{"compound": "LiBiO2", "space_group": "Ibam", "method": "hybrid DFT (HSE06)", "net moment [μB/atom]": 0.00}
{"compound": "Hf2N2Po", "space_group": "P2_1/c", "method": "DFT (r2SCAN)", "net moment [μB/atom]": 0.00}
{"compound": "FO6RbW2", "space_group": "C2", "method": "r²SCAN+rVV10", "net moment [μB/atom]": 0.00}
{"compound": "Al3BO6", "space_group": "Pm", "method": "DFT (r2SCAN)", "net moment [μB/atom]": 0.00}
{"compound": "La4O5Te", "space_group": "P-3m1", "method": "DFT (r2SCAN)", "net moment [μB/atom]": 0.00}
{"compound": "Cu2F3Pb2S2", "space_group": "P4/nmm", "method": "DFT (r2SCAN)", "remark": "the magnetic order is undecided", "net moment [μB/atom]": 0.07}
{"compound": "MoNi4Pd4W3", "space_group": "Pmmm", "method": "DFT (r2SCAN)", "net moment [μB/atom]": 0.00}
{"compound": "CN2TaTi2", "space_group": "I4/mmm", "method": "DFT (r2SCAN)", "net moment [μB/atom]": 0.00}
{"compound": "K5Pd7Sc5Te19", "space_group": "P3m1", "method": "DFT-PBEsol", "net moment [μB/atom]": 0.00}
{"compound": "CuInSe4Sn", "space_group": "I-4", "method": "r²SCAN+rVV10", "net moment [μB/atom]": 0.00}
{"compound": "Ge3In2MgO10", "space_group": "Amm2", "method": "DFT (r2SCAN)", "net moment [μB/atom]": 0.00}
{"compound": "N10Ti9", "space_group": "Cmmm", "method": "DFT (r2SCAN)", "net moment [μB/atom]": 0.00}